DFT results

When AuGaS2 (#166) is calculated with DFT-PBEsol, the bulk modulus K is 81 GPa.

We ran PET-OMAD-S (machine-learned potential) on PdPt3Al8 (#221) and found that its bulk modulus K is 130 GPa.